First-principles data

[TASK] O interstitial near the SiO2/4H-SiC(1-100) interface, in 4H-SiC at 0.0 Å from interface 2, charge-dependent bonding: 1 C + 1 Si (+1), 2 Si (-2) (remark: one site in one model; a metastable level in HSE06; its rebonding leaves an atom further out short of a bond; its depth differs with its charge; the same calculation in HSE06 missed its lab check): transition level above valence band of 4H-SiC (0/-1) = 1.63 eV